PET-OMat-S (machine-learned potential) gives the (010) face of orthorhombic Pd3Ge (Pnma) (3.9-Å-thick slab) an E_surf of 1.36 J/m^2.
HSE06 hybrid DFT predicts that a neutral H interstitial in pyrite-type PdN2 (Pa-3) (48-atom cell) has a theoretical energy gap between occupied and unoccupied states of 0.000 eV.